beryllium zinc oxide Be₃ZnO₄ (space group Amm2), (010)-oriented surface, 17.0 Å thick film
functional: PBE
CBM depth below vacuum: 4.05 eV